First-principles data

crystal; system; functional; remark; Marcus capture barrier (electron capture at charge +2) [eV]; classical capture barrier from the configuration-coordinate curves (hole capture at charge +1) [eV]; Marcus capture barrier (hole capture at charge +1) [eV]
4H-silicon carbide; O at the C position paired with a C vacancy, C(h) and C(k) sites, total magnetization 0 μ_B (q = +2) and 1 μ_B (q = +1); hybrid DFT (HSE06); such barriers missed their lab check, and real ones can be far lower; 0.72; 0.35; 0.23